Simulation summary

Formula & Space group & Case & Method & Remark & Result \\
\hline
wurtzite gallium nitride & P6$_{3}$mc, hexagonal & $\mathrm{Be_{i}}$-$\mathrm{Ca_{Ga}}$, charge +1, atom: Be with 3 N at 1.59 to 1.67 Å and 5 Ga at 2.21 to 2.53 Å, part of the defect & r²SCAN ΔSCF & such values missed their lab check, which had only other elements & Be 1s core-level shift with respect to Be_Ga in the -1 charge state 1.87 eV \\
zinc-blende boron nitride & - & $\mathrm{S_{N}}$-$\mathrm{Be_{B}}$, charge 0, atom: Be with 3 N at 1.61 Å and 1 S at 1.85 Å, part of the defect & PBEsol ΔSCF on r²SCAN geometries & such values missed their lab check, which had only other elements & Be 1s core-level shift with respect to Be_B in the -1 charge state 0.83 eV \\
β-Ga2O3 & C2/m & Be on Ga's site next to Hf on Ga's site, charge 0, on the Ga site with 6 O at 1.94 to 2.08 Å and the Ga site with 4 O at 1.84 to 1.87 Å, atom: Be with 4 O at 1.63 to 1.74 Å, part of the defect & r²SCAN ΔSCF & such values missed their lab check, which had only other elements & Be 1s core-level shift with respect to Be_Ga in the -1 charge state 0.48 eV \\